Simulation summary

With DFT (PBE), we obtain for InGaAsSb (Pmm2) (remark: without LO-TO splitting) a highest zone-center phonon of 213 cm-1.